Computed values

BiSbSeTe2 in Pm by PET-OMAD-S+D3(BJ) (machine-learned potential) → isotropic shear modulus μ (Hill approximation) 19.52 GPa, Young's modulus (Voigt–Reuss–Hill average) 50.89 GPa
CuGa5Se8 in F-43m by LDA → average DOS within approximately ±0.4 eV of the Fermi level 0.223 states/eV per atom
BaSrHf2O6 in Amm2 by LDA → ΔEf -3.80 eV atom⁻¹
Hf2ZrTiN4 in Cm, -3% biaxial strain parallel to (010) by PBE → average volume per atom 10.8 A^3/atom